Calculated properties

[r²SCAN] GaAl4BN6 (space group Cm): N-site bond distance averaged over the first neighbor shell = 1.840 Å